{"compound": "gas-phase dissociative electron attachment e⁻ + TiCl3(NEtMe) → TiCl3⁻ + NEtMe", "method": "r²SCAN-D4//ωB97X-D3(BJ)", "remark": "not checked against measurements", "thermodynamic energy threshold E_thr at 0 K [eV]": 1.34}